{"formula": "t-tellurium", "case": "biaxially strained by -3% in the (0001) plane", "xc": "PBE+D3(BJ)", "lattice strain perpendicular to the (0001) planes [%]": 2.385}
{"formula": "Sc2Ge2Se2S3", "sg": "P3m1", "case": "+1% biaxial strain in the (0001) plane", "xc": "rVV10", "lattice strain perpendicular to the (0001) planes [%]": -0.707}
{"formula": "Ga4PAs3", "sg": "R3m", "case": "-0.5% biaxial strain in the (0001) plane", "xc": "DFT (PBE)", "lattice strain perpendicular to the (0001) planes [%]": 0.212}
{"formula": "Ti4C3N", "sg": "R-3m", "case": "-2.4% biaxial strain in the (0001) plane", "xc": "DFT (PBEsol)", "lattice strain perpendicular to the (0001) planes [%]": 1.301}
{"formula": "trigonal W3Ti3Nb2N8", "sg": "P3m1", "case": "biaxially strained by +1% in the (0001) plane", "xc": "DFT (r2SCAN)", "lattice strain perpendicular to the (0001) planes [%]": -0.401}
{"formula": "W4Se7Te", "sg": "P3m1", "case": "-3.6% biaxial strain in the (0001) plane", "xc": "PBE+D3(BJ)", "lattice strain perpendicular to the (0001) planes [%]": 1.462}
{"formula": "Al2NP", "sg": "P3m1", "case": "-0.5% biaxial strain in the (0001) plane", "xc": "DFT (PBEsol)", "lattice strain perpendicular to the (0001) planes [%]": 0.273}
{"formula": "hexagonal Ni3Pd3GeSi2", "sg": "P-6", "case": "biaxially strained by +1.6% in the (0001) plane", "xc": "DFT (PBEsol)", "lattice strain perpendicular to the (0001) planes [%]": -2.336}
{"formula": "WMoSe4", "sg": "P-6m2", "case": "+2% biaxial strain in the (0001) plane", "xc": "PBE+D3(BJ)", "lattice strain perpendicular to the (0001) planes [%]": -0.768}
{"formula": "CdI2-type magnesium iodide", "case": "biaxially strained by +2% in the (0001) plane", "xc": "PBE+D3(BJ)", "lattice strain perpendicular to the (0001) planes [%]": -1.138}
{"formula": "rhombohedral V3TiO6", "sg": "R3", "case": "biaxially strained by +0.5% in the (0001) plane", "xc": "DFT (PBEsol)", "lattice strain perpendicular to the (0001) planes [%]": -0.467}
{"formula": "rhombohedral Sn2CuAgNi4", "sg": "R-3m", "case": "biaxially strained by +0.8% in the (0001) plane", "xc": "DFT (PBE)", "lattice strain perpendicular to the (0001) planes [%]": -0.591}
{"formula": "PtGeSb2Te5", "sg": "P3m1", "case": "-0.75% biaxial strain in the (0001) plane", "xc": "rev-vdW-DF2", "lattice strain perpendicular to the (0001) planes [%]": 0.999}
{"formula": "CaZrO3", "sg": "P3m1", "case": "-1% biaxial strain in the (0001) plane", "xc": "DFT-LDA", "lattice strain perpendicular to the (0001) planes [%]": 1.124}
{"formula": "rhombohedral antimony", "case": "biaxially strained by +0.5% in the (0001) plane", "xc": "DFT (PBEsol)", "lattice strain perpendicular to the (0001) planes [%]": -0.500}
{"formula": "BaSb2O6", "sg": "P-31m", "case": "+0.8% biaxial strain in the (0001) plane", "xc": "DFT (PBEsol)", "lattice strain perpendicular to the (0001) planes [%]": -0.776}